AlAuTe (space group C2/m, monoclinic); r2SCAN+rVV10; elastic constant (C44): 18.9 GPa; elastic constant (C55): 33.3 GPa; elastic constant (C66): 45.9 GPa; elastic constant (C15): 0.9 GPa; elastic constant (C25): 14.7 GPa; elastic constant (C35): -3.4 GPa